Task: estimate the RPBE on r2SCAN geometries result for calcium diffusing by the vacancy mechanism in cubic Co1 Si2 (Fm-3m) (on Si's site, paired with a vacancy of Si) (remark: the same calculation in r2SCAN missed its lab check; an upper bound).
Answer: E_a for diffusion at constant c_v 0.16 eV

Q: What does DFT (r2SCAN) give for interstitial B in V (Im-3m) (most stable site, B next to 6 V, B taken from B2H6 with release of H2) (remark: this method missed its lab check on heats of solution; run without spin, though r2SCAN would give the crystal moments)?
A: The solution energy E_sol excluding zero-point energy is 0.16 eV and the heat of solution with zero-point correction is -0.17 eV.

Task: estimate the DFT (r2SCAN) result for lanthanum diffusing by the vacancy mechanism in hexagonal Ti (P6_3/mmc) (on Ti's site, paired with a vacancy of Ti).
Answer: magnetic moment of the lanthanum atom in the minimum-energy configuration 0.06 μB, defect-induced volume change upon relaxation, lowest-energy state 3.6 Å^3 and minimum La-Ti distance in the ground state 2.75 Å

Q: What does r2SCAN+rVV10 give for a loss peak (mostly the O-H stretch of OH bonded to two Zr) in the infrared difference spectrum (after less before, reacting groups only, field normal to the surface, 20 cm-1 line width) of the step O-H* + HfCl4 → O-HfCl3* + HCl on hydroxylated (001)-oriented monoclinic ZrO2 surface with 7.5 × 10¹⁴ bridging OH/cm² (1.1 nm² cell) (remark: such values missed their lab check in r2SCAN+rVV10; the product may have lower forms)?
A: The harmonic frequency ω is 3813 1/cm.